Computed values

1. orthorhombic ordered Ba0.5Sr0.5CuSi2 (Amm2), 1 + 1 superlattice: r2SCAN mean distance from Sr to its 15 nearest neighbours 3.306 Å